First-principles data

compound, symmetry, case, method, remark, result
sapphire (Al2O3), -, "nitrogen substitutional on oxygen complexed with an oxygen-site vacancy (N_O–V_O), in the lowest form on its migration path", GGA-PBEsol, a rival form or path lies close; not checked against measurements, "lowest principal value of the elastic dipole (positive if it expands the crystal) (charge +1, Fermi level at the valence band top) 0.7 eV; middle principal value of the elastic dipole (positive if it expands the crystal) (charge +1, Fermi level at the valence band top) 6.2 eV; highest principal value of the elastic dipole (positive if it expands the crystal) (charge +1, Fermi level at the valence band top) 13.2 eV"
"Cr-doped layered hexagonal AlN (33.3% of cation sites, layers held flat)", -, "stress-free, one quasi-random Al32Cr16N48 cell", r²SCAN, the same calculation in HSE06 missed its lab check; an electronic state is unsure, theoretical band gap (counting any defect levels) 0.24 eV
the reaction MoOCl4* → MoCl4* + O* on Mo(110) precovered with 23.2 B per nm², -, 1.12 nm² cell, harmonic transition-state theory on RPBE//rev-vdW-DF2, "an adsorbed state may be short-lived; an earlier saddle may be higher; may be too fast, as any rise to the separated fragments isn't counted", log10 of the forward rate constant in s⁻¹ (200 °C) 6.2; log10 of the forward rate constant in s⁻¹ (300 °C) 7.4; log10 of the forward rate constant in s⁻¹ (400 °C) 8.3
ZnO (P63mc) with Mo on 6.25% of the Zn sites (2.6×10²¹ cm⁻³), -, "periodic array of neutral dopants, at the undoped r2SCAN lattice, no spin-orbit coupling", r²SCAN, not checked against measurements, mean energy of the lowest majority-spin Mo d level in the conduction band (above the valence band edge) 1.21 eV; bottom of the lowest majority-spin Mo d level in the conduction band (above the valence band edge) 1.13 eV; top of the lowest majority-spin Mo d level in the conduction band (above the valence band edge) 1.32 eV; filling of the lowest majority-spin Mo d level in the conduction band 100 %; share on Mo of the lowest majority-spin Mo d level in the conduction band 74 %
amorphous Si3N4 with 4.3 NH2 and 4.3 NH per nm², -, "reaction Mo(CO)6 → MoC6O6(NH2)* (in which the surface's Si-N bond parts, with what it took from the surface in brackets) at a full inhibitor layer of acetylacetone (enol) (bound by Hacac + NH2* → C5H7O2* + NH3; 3.4 per nm²), less one molecule per cell,, 1.16 nm² cell, gas at 10 Pa", transition-state theory on r²SCAN+rVV10, "not checked against measurements; an unconfirmed saddle; its edge-sharing tetrahedra may be unusually reactive; one patch of a glass that a learned potential made; the product can fall back, so it assumes a further step that takes 1 s; the slab has a lower form; with estimated vibrations", "log10 of the net rate per site in s⁻¹, ignoring competing reactions (150 °C) -15.0; log10 of the net rate per site in s⁻¹, ignoring competing reactions (250 °C) -14.7; log10 of the net rate per site in s⁻¹, ignoring competing reactions (350 °C) -14.4"
pristine copper (111) substrate, -, "C atom (bonded to 2 H and 2 C; one of 2 alike) of intact adsorbed BuOH, coverage 1.14 per nm²", r²SCAN+rVV10, -, bond length C-H 1.10 Å; bond length C-C 1.52 Å; height above the adsorbate-free surface's top heavy atom 3.4 Å
amorphous indium-zinc oxide (1:2 In:Zn), -, "O atom (bonded to 4 Zn; 2.90 Å from the defect) at interstitial H (charge +1; as a hydroxyl; nearest metals Zn at 2.4 Å, Zn at 2.6 Å, Zn at 2.6 Å, In at 2.7 Å and Zn at 2.8 Å)", r²SCAN, "not checked against measurements; a learned potential made the glass; without the cell's charged background, about 0.2 eV higher per unit of positive charge; with the core hole its sign may differ", initial-state O 1s binding-energy shift (relative to its element's mean in the defect-free film) 0.24 eV; initial-state O 1s binding-energy shift (relative to the same atom without the defect) 0.12 eV
amorphous gallium-zinc oxide (2:1 Ga:Zn), -, "O atom (bonded to 2 Ga and 1 Zn; 2.74 Å from the defect) at interstitial H (charge -1; as H on metal; nearest metals Ga at 1.6 Å, Ga at 2.1 Å, Ga at 2.9 Å, Zn at 3.1 Å and Zn at 3.2 Å)", LAK on r²SCAN geometries, "such values missed their lab check; a learned potential made the glass; usually not the lowest form at this charge; includes a lasting rearrangement of the glass; the sign means little, as η is near 1", quadrupole coupling C_Q of ¹⁷O -4.89 MHz
diamond cubic Si, -, "substitutional indium impurity (In_Si), charge 0, spin 1/2, about Cs symmetry, nucleus: In with 4 Si at 2.52 to 2.60 Å, part of the defect, 2.6 Å from the atom with the most spin", HSE, the cell is far too small for this state, net spin on the atom (in its Voronoi cell) 0.073 electrons; net p spin on the atom (in its PAW sphere) 0.093 electrons; net d spin on the atom (in its PAW sphere) 0.013 electrons
"substrate-free ZrO2 film 6 cation layers thick, cut parallel to the (110) plane of the tetragonal P42/nmc crystal", -, "indexed on a 3.6 × 3.6 × 5.2 Å cell, with 1 × (O added as a peroxide) on each face per 26 Å² cell", r²SCAN+rVV10, not checked against measurements; it may have no barrier to the lower form; only metastable, "spacing between cation layers 1 and 2 (counted from the surface, mean of both faces) 2.568 Å; spacing between cation layers 2 and 3 (counted from the surface, mean of both faces) 2.564 Å; spacing between cation layers 3 and 4 (counted from the surface, mean of both faces) 2.553 Å"
"SiO2 (amorphous, surface OH: 4.1 nm⁻²)", -, "band of the O-H stretch of hydrogen-bonded OH bonded to Si (the higher in wavenumber of 2 such; 2 modes per cell) at the reacting site after the step O-H* + SiMe3Cl → O-SiMe3* + HCl, 1.5 nm² cell", r²SCAN+rVV10, "such values missed their lab check in r2SCAN+rVV10; one small patch, and a learned potential made the glass; the product may have lower forms", harmonic wavenumber of the band's lowest mode 3586 cm-1; harmonic wavenumber of the band's highest mode 3606 cm-1; harmonic wavenumber (as seen by a field normal to the surface) 3587 cm-1; harmonic wavenumber (as seen by a field parallel to the surface) 3595 cm-1
otherwise H-terminated Si(001)-(2×1), -, "reaction Ge2H6(g) → GeH3* + GeH3* (dissociative adsorption; GeH3 goes to the Si atom and GeH3 to the Ge atom) at the two atoms of one dimer (bare Si and bare Ge), 2.36 nm² cell", HSE06-D3(BJ)//r²SCAN+rVV10, not checked against measurements; other bonds change too; the product isn't quite the equation's, reaction energy (from the separated reactants to the product) -1.28 eV
amorphous MoO3 with 4.1 OH per nm² (a model of molybdenum's native oxide), -, "inhibitor layer of acetic acid (bound by AcOH + OH* → C2H3O2* + H2O), 1.46 nm² cell, 0.7 molecules per nm²", r²SCAN+rVV10, one patch of a glass that a learned potential made, fraction of the surface covered by the molecules' van der Waals spheres 0.13; diameter of the widest opening 10.0 Å; mean height of the molecules' top atoms above the surface 2.6 Å
amorphous TiAl (a-TiAl), -, "melt-quenched, atoms at rest", PBEsol + Kubo-Greenwood, the same calculation in r2SCAN missed its lab check on glasses; a learned potential made the glass, residual resistivity 185 μΩ cm
gas-phase dissociative ionization e⁻ + SiMe3(iPr) → SiMe2(iPr) + CH3⁺ + 2 e⁻, -, -, B2GP-PLYP-D3(BJ)//ωB97X-D3(BJ), not checked against measurements, thermochemical threshold energy at 0 K 13.62 eV
wurtzite AlN with Be on 8.33% of the cation sites and Ti on 8.33% of the cation sites, -, "stress-free, one quasi-random Al40Be4Ti4N48 cell", r²SCAN, the same calculation in r2SCAN+rVV10 missed its lab check, electromechanical coupling kt² 7.8 %
Ba1 Ge2 Rh2, "I4/mmm, #139", r2SCAN structure, LAK, -, "product ρλ of resistivity and mean free path (constant mean free path, along a) 36.6 ×10⁻¹⁶ Ω m²; product ρλ of resistivity and mean free path (constant mean free path, along c) 24.1 ×10⁻¹⁶ Ω m²; product ρλ of resistivity and mean free path (constant mean free path, from the conductivity's mean over directions) 31.2 ×10⁻¹⁶ Ω m²"
"amorphous multicomponent oxide with In, Ga and Zn cations in a mole ratio of 10:1:1", -, "Ga atom (bonded to 4 O; 3.03 Å from the defect) at interstitial H (charge -1; as H on metal; nearest metals In at 1.9 Å, In at 2.0 Å, Ga at 2.8 Å, Ga at 3.0 Å and In at 3.1 Å)", LAK on r²SCAN geometries, such values missed their lab check; a learned potential made the glass; usually not the lowest form at this charge, quadrupole coupling C_Q of ⁷¹Ga 8.7 MHz
In1 P1, "F-43m, #216", "in biaxial tension in (111), equal strains in the plane, free along its normal", HSE06 on r²SCAN geometries, on a coarse k-mesh that may miss the band edges, band gap (at r2SCAN's highest stress) 0.25 eV
atomic N on H/Ge(100)-(2×1) with a single H bonded to every dimer atom, -, coverage 0.78 per nm², r²SCAN+rVV10, "at best metastable, as a reacted form is lower in r2SCAN+rVV10; a bond of the surface opens", deformation energy of the surface 1.09 eV; interaction energy of the deformed adsorbate and surface -4.35 eV; nonlocal dispersion term of the adsorption energy -0.07 eV; zero-point energy change on adsorption 0.07 eV; highest harmonic wavenumber of the adsorbate 834 cm-1
bare (110) face of NiAl, -, "surface Al atom (bonded to 6 Ni and 2 Al, and to 2 F of the adsorbate; 0.3 Å above the adsorbate-free surface's top heavy atom) beside reacted F2 (split into 2 × F (on Al)), coverage 1.08 per nm²", r²SCAN on r²SCAN+rVV10 geometries, other products may be lower, "Bader charge of Al (ground state) 1.97 e; Bader charge of Al (with the core hole, counting its charge) 0.98 e"
low-density a-InGaZnO4 (ρ = 5.53 g/cm³), -, "mean spectrum of 8 random O atoms, defect-free, quenched sample 3, 1 eV broadening, energy scale calibrated to ZnO's measured peak", r²SCAN with a full core hole, not checked against measurements; a learned potential made the glass, peak cross-section of the O K-edge absorption (1st of 2 peaks) 0.93 Mb; peak cross-section of the O K-edge absorption (2nd of 2 peaks) 0.74 Mb
M-phase (P21/c) Hf0.5Zr0.5O2 (010) film with 6 layers of metal ions and vacuum on both sides, -, "Hf and Zr in alternate planes, with 4 H2O taken up on each face per 27 Å² cell", r²SCAN+rVV10, not checked against measurements; some molecules are loosely bound and turn easily; sensitive to the arrangement of H, "magnitude of the difference between its faces' vacuum levels 1.18 eV; change in ionisation energy from the bare film (from the bulk band edge, mean of both faces) -1.94 eV"
"amorphous multicomponent oxide with In, Ga and Zn cations in a mole ratio of 5:1:6", -, "Zn atom (neighbours O at 1.88, 1.90 and 1.92 Å; nearest metal Zn at 3.00 Å; 2.13 Å from the defect) at an O vacancy (charge +1; the missing O was bonded to 1 In, 1 Ga and 1 Zn; nearest metals Ga at 1.8 Å, Zn at 2.1 Å, In at 2.4 Å, Zn at 3.3 Å and Zn at 3.8 Å)", LAK on r²SCAN geometries, not checked against measurements; a learned potential made the glass; it may ionize in a larger cell; the isotropic part lacks core polarization; this form is never the stable one in HSE06, isotropic ⁶⁷Zn hyperfine coupling 8.8 MHz; principal ⁶⁷Zn hyperfine value (smallest in size) 4.8 MHz; principal ⁶⁷Zn hyperfine value (middle in size) 5.8 MHz; principal ⁶⁷Zn hyperfine value (largest in size) 15.8 MHz
Ru at the Mo(110)/α-quartz SiO2(0001) coincidence interface with O-terminated SiO2, -, "substituting on the most compressed Mo site, one solute atom per 1.19 nm², matched at 17:6 surface cells, rotated by 4.7°, SiO2 strained by -0.9% and -4.3%", r²SCAN, "not checked against measurements; an idealized interface, with no sites tried inside the SiO2; the partner has distorted", segregation energy from a substitutional site in bulk Mo (negative if bound) -0.05 eV
clean C54-TiSi2(001), -, "P atom (bonded to 3 H, and to Ti of the surface) of intact adsorbed PH3, coverage 0.64 per nm²", r²SCAN on r²SCAN+rVV10 geometries, "the thin slab distorts; the surface is metastable, as it has a lower form; at best metastable, as a reacted form is lower", "Bader charge of P (ground state) 1.36 e; Bader charge of P (with the core hole, counting its charge) 0.16 e; adsorbate's gain of Bader electrons with the core hole (which overstates the charge transfer) 0.71"
a-In2O3, -, "O atom (bonded to 4 In; to 3 In without the defect; 2.72 Å from the defect) at an O vacancy holding one H (charge -1; as H on metal; the missing O was bonded to 3 In; nearest metals In at 1.4 Å, In at 1.9 Å, In at 2.3 Å, In at 3.1 Å and In at 3.8 Å)", r²SCAN, "not checked against measurements; a learned potential made the glass; metals trap two of the electrons, and in HSE06 such forms are almost never as stable as charge +1; without the cell's charged background, about 0.2 eV higher per unit of positive charge; with the core hole its sign may differ", initial-state O 1s binding-energy shift (relative to its element's mean in the defect-free film) -0.27 eV; initial-state O 1s binding-energy shift (relative to the same atom without the defect) 0.15 eV
Ni5Al3, Cmmm, "antisite disorder, long-range order parameter 0.00, where 1 is ordered and 0 random, atoms at rest, averaged over directions", r²SCAN + Kubo-Greenwood on PBEsol geometries, "not checked against measurements; a cell changed shape, which a film might not allow", residual resistivity 64.3 μΩ cm
wurtzite AlN, -, "arsenic substitutional on aluminum (As_Al), charge +2, no free-carrier scattering, 1e20 defects/cm³", HSE06 (partly with r²SCAN force constants) + T-matrix and Boltzmann transport, the same calculation in r2SCAN missed its lab check on dopants that give free carriers; the defect's scattering is probably a little low, mean phonon-defect scattering rate (2 THz) 0.47 ns⁻¹; mean phonon-defect scattering rate (3 THz) 2.8 ns⁻¹; mean phonon-defect scattering rate (4 THz) 11 ns⁻¹; mean phonon-defect scattering rate (6 THz) 94 ns⁻¹; mean phonon-defect scattering rate (8 THz) 82 ns⁻¹; mean phonon-defect scattering rate (12 THz) 82 ns⁻¹
Al1 Ru1, "Pm-3m, #221", "molybdenum diffusion via vacancies, on Al's site, paired with a vacancy of Al", PBEsol on r²SCAN geometries, the same calculation in r2SCAN missed its lab check; the vacancy wasn't relaxed in its final electronic state, activation energy of diffusion at a fixed vacancy concentration 4.04 eV
third intermediate in the aqueous cleavage of the Si-N bond of Si(NH2)2F-NHSiH3 (a cluster model of silicon nitride) by water (helped by NH4⁺), -, "3 further explicit waters, etchant at 1 mol/L, associative path; at this point: adduct", B3LYP-D4/C-PCM, -, Si-N distance (bond to the leaving group) 1.732 Å; Si-O distance (new bond) 1.693 Å; angle between the new bond and the bond to the leaving group 119 degrees
adlayer of CH3C on the Si-terminated (10-12) surface of NbSi2, -, 1.53 nm² cell, optB88-vdW//rev-vdW-DF2, not checked against measurements; the surface itself rearranges; lies above a mixture of thinner and denser layers in rev-vdW-DF2, "mean formation energy per adsorbate (5.2 per nm², against CH4(g) and H2(g)) 1.74 eV; mean formation energy per adsorbate (9.1 per nm², against CH4(g) and H2(g)) 2.12 eV"